* ordered Mo0.5W0.5Te2, two-dimensional crystal: revPBE (remark: doubtful: it includes the strain energy of another functional's geometry) alloy formation energy referenced to the corresponding MoTe2 and WTe2 sheets 0.011 meV atom⁻¹
* ordered Mo0.75W0.25Te2, two-dimensional crystal: PBEsol (remark: doubtful: the cell and its end members may not have kept one structure) alloy formation energy referenced to the corresponding MoTe2 and WTe2 sheets -0.852 meV atom⁻¹